First-principles data

With ωB97M-V//ωB97X-D3(BJ), we obtain for the gas-phase dissociative electron attachment e⁻ + Rh(acac)(cod) → Rh(cod) + acac⁻ (acac: acetylacetonato, cod: 1,5-cyclooctadiene) (remark: not checked against measurements) a thermodynamic threshold energy at 0 K of 1.57 eV.